First-principles data

AlYScN₃ (space group Cc) / PBE / mean distance from Y to its 4 nearest neighbours: 2.308 Å